First-principles data

Compound, Symmetry, System, Functional, Remark, Computed electronic band gap [eV]
CaAgVO4, Cmcm, -, HSE06 hybrid DFT, -, 3.59
barium hexaselenodiphosphate(IV), P21/c, -, HSE06 hybrid DFT, -, 3.18
holmium monohydride, P42/mmc, -, r2SCAN meta-GGA, 4f levels left out, 0.00
BaSiS3, Pnma, -, r2SCAN+rVV10, -, 2.58
BaGaGeH, P3m1, -, HSE06 hybrid DFT, -, 0.95
PbGe3Se4, Pm, -, HSE06 hybrid DFT, -, 1.12
ordered BiBr1.5Cl1.5, P3, -, HSE06 hybrid DFT, -, 4.08
OsTeS, Pmn21, -, HSE06 hybrid DFT, -, 1.43
Hg3PbBi, I4mm, -, r2SCAN+rVV10, -, 0.00
SrBrCl, P-62m, -, HSE06 hybrid DFT, -, 5.63
Pr3CBr5, P-1, -, HSE06 hybrid DFT, 4f levels left out, 0.87
TiAs2O7, C2, start: HSE06, GW (G0W0@HSE06), -, 5.83